{"formula": "Rb₁₅GaBF₄Br₁₂Cl₃", "sg": "No. 160", "xc": "r²SCAN+rVV10", "hole self-trapping energy [eV]": 1.47, "depth of the self-trapped hole's level [eV]": 3.04}
{"formula": "Al₄Os₃RuSi₂", "sg": "No. 38", "xc": "r2SCAN", "energy of formation [eV per atom]": -0.64}